Computed values

unsupported (100) nanosheet comprising 6 cationic layers of orthorhombic Pca21-Hf0.5Zr0.5O2, polar axis c, Hf and Zr in alternate planes, 1×2 cell, bare, doped with 1 Ti for Hf per 51 Å² cell, dopants in the outermost cation layer at the face with the lower vacuum level before doping | r²SCAN+rVV10 (remark: this method missed its lab check; the doped film is only metastable with the dopants in the middle) | E_seg (vs. middle of the film, negative = favorable): -0.663 eV per Ti
unsupported (100) nanosheet comprising 6 cationic layers of orthorhombic Pca21-ZrO2, polar axis c, 1×2 cell, bare, doped with 1 Ti for Zr per 51 Å² cell, dopants in the second cation layer | one-shot HSE06 on r²SCAN+rVV10 orbitals and geometries (remark: the same calculation in r2SCAN+rVV10 missed its lab check; the doped film is only metastable; includes the doped film's leaving its phase with the dopants in the middle) | E_seg (vs. middle of the film, negative = favorable): 0.658 eV per Ti
unsupported (100) nanosheet comprising 6 cationic layers of orthorhombic Pca21-HfO2, polar axis c, 1×2 cell, bare, doped with 1 Ti for Hf per 51 Å² cell, dopants in the second cation layer | PBEsol on r²SCAN+rVV10 geometries (remark: the same calculation in r2SCAN+rVV10 missed its lab check; the doped film is only metastable with the dopants in the middle) | E_seg (vs. middle of the film, negative = favorable): -0.119 eV per Ti